{"formula": "W grain boundary diffusion along the Σ9 (221)[1-10] symmetric tilt boundary in fcc Rh", "xc": "RPBE", "remark": "the same calculation in r2SCAN missed its lab check", "migration barrier of the W_Rh–V_Rh complex in the [1-10] direction [eV]": 1.03, "migration barrier of the W_Rh–V_Rh complex in the [11-4] direction [eV]": 1.13, "migration activation energy Em of interstitial(cy) W parallel to [1-10] [eV]": 0.96, "migration activation energy Em of interstitial(cy) W parallel to [11-4] [eV]": 1.34}